First-principles data

Calculations on Re substituting for Nb in WC-type NbN (P-6m2) (1 in 18) with r2SCAN meta-GGA yield a substitution energy of 3.2 eV.
With DFT (PBEsol), we obtain for Te substituting for S (site 1 of 2) in Cd5S3Se2 (Cm) (1 in 9) a substitution energy of 0.7 eV.
Calculations on a substitutional In impurity at the Au site (In_{Au}) in tetragonal Ag3 Au1 Sc2 (P4mm) (1-in-4 replacement) with r²SCAN+SOC (remark: doubtful) yield a substitution energy of 0.9 eV.
With r2SCAN meta-GGA, we obtain for a substitutional Fe impurity at the Co site (Fe_{Co}) in tetragonal Co1 Pd2 Sc3 (P4/mmm) (1-in-4 replacement) (remark: doubtful) a substitution energy of 0.8 eV.
With r2SCAN meta-GGA, we obtain for Hf at a substitutional site (Hf_{Ru}) in Ru (1-in-36 replacement) a substitution energy of -0.5 eV.
Calculations on a substitutional Lu impurity at the Sc site (Lu_{Sc}) in thortveitite (Sc2Si2O7) (C2/m) (1-in-6 replacement) with SevenNet-0 (machine-learned potential) yield a substitution energy of -0.6 eV.
With PET-MAD-S 1.6 (machine-learned potential), we obtain for a substitutional Si impurity at the Cu site (Si_{Cu}) in orthorhombic Cu1 O3 Sr2 (Immm) (1-in-5 replacement) a substitution energy of -2.9 eV.
Calculations on a substitutional Be impurity at the Mg site (Be_{Mg}) in geikielite (MgTiO3) (R-3) (1-in-8 replacement) with r2SCAN meta-GGA yield a substitution energy of 1.4 eV.
With r²SCAN+rVV10, we obtain for a substitutional Al impurity at the Zn site (Al_{Zn}) (site 4 of 5) in trigonal Hg2 Mg1 S8 Zn5 (P3m1) (1-in-15 replacement) a substitution energy of 0.4 eV.
Calculations on a substitutional Ta impurity at the W site (Ta_{W}) in tetragonal Al5 Nb1 Ti1 W1 (P4/mmm) (1-in-4 replacement) with HSE06 hybrid DFT yield a substitution energy of -1.2 eV.
Calculations on Au substituting for Co in CoPd2Al3 (P4/mmm) (1 in 4) with r²SCAN+rVV10 yield a substitution energy of 0.5 eV.
Calculations on a substitutional Ge impurity at the Si site (Ge_{Si}) (7-fold site) in rhombohedral Au1 Pd2 Si4 (R-3m) (1-in-28 replacement) with vdW-DF3-opt2 (remark: doubtful: it includes the strain energy of another functional's geometry) yield a substitution energy of 0.2 eV.